DFT results

WSi4C5 (space group P3m1), Ge substituting for Si (site 2 of 4), 1 in 16 by DFT-r2SCAN → density of states within about 0.4 eV of the Fermi level 0.186 states/eV per atom